{"formula": "ZnMe2 adsorbed on amorphous SiO2 with 4.1 OH per nm²", "case": "0.69 intact molecules per nm²", "xc": "ωB97M-V//r²SCAN+rVV10", "remark": "the same calculation in r2SCAN+rVV10 missed its lab check; one small patch, and a learned potential made the glass; the surface is metastable, as it has a lower form", "adsorption energy, defined as E(adsorbate/surface) − E(surface) − E(free adsorbate) [eV]": -0.65}